Task: estimate the r2SCAN+rVV10 with HSE06 band edges result for Sc on Y's site in YScSe3 [C2/m] (in the growth that favours it most).
Answer: formation energy with the Fermi level at midgap -0.02 eV